First-principles data

1. PbSi2C3 (space group Imm2), P incorporated on the Si sublattice (P(Si)), 1 of 10 replaced: SevenNet-0 (machine-learned potential) substitution energy E_sub 0.15 eV